First-principles data

- Mn2CuGe (space group P4/mmm), neutral Cu-on-Mn antisite, 32-atom cell, from the pure elements: r2SCAN E$_{form}$ 0.24 eV
- Al$_2$O$_3$ (space group Pm, No. 6), neutral missing Al atom (site 5 of 6), supercell size: 30 atoms, chemical potential limit: Al-rich: PET-OMat-S (machine-learned potential) E$_{form}$ 11.09 eV
- La$_2$ZrPd$_9$ (space group P4/mmm, No. 123), neutral missing Pd atom (site 4 of 4), 24-site supercell, all Δμ = 0 relative to the elemental phases: PET-MAD-S 1.6 (machine-learned potential) E$_{form}$ 1.84 eV
- Cd7HgSe7Te (space group P3m1), neutral Hg-on-Se antisite (site 6 of 7), 48-atom cell, from the pure elements: r2SCAN (remark: doubtful) E$_{form}$ 3.50 eV
- Mn4AuC2As (space group P-6m2), neutral C vacancy, 32-atom cell, from the pure elements: PBEsol E$_{form}$ 1.34 eV
- YSc$_2$S$_3$ (space group P$\bar{3}$m1, No. 164), neutral missing Y atom, 24-site supercell, all Δμ = 0 relative to the elemental phases: r2SCAN (remark: doubtful) E$_{form}$ 0.93 eV
- RuPtNiAl$_3$ (space group P4mm, No. 99), neutral missing Pt atom, 24-site supercell, all Δμ = 0 relative to the elemental phases: SOGGA (remark: doubtful: it includes the strain energy of another functional's geometry) E$_{form}$ 2.23 eV
- Pt$_4$AuZn$_{10}$ (space group C2/m, No. 12), neutral Zn self-interstitial, 45-site supercell, all Δμ = 0 relative to the elemental phases: r2SCAN+SOC (remark: doubtful: it includes the strain energy of another functional's geometry) E$_{form}$ -0.64 eV